Cl₄Cu₂Zn(101) slab (space group I-42m), 9.5 Å thick film | DFT-PBEsol | E_vac − E_VBM 5.80 eV
Cs2PtF6 (space group Fm-3m), (110) surface, 9.5 Å film | DFT (r2SCAN) | CBM depth below vacuum 4.05 eV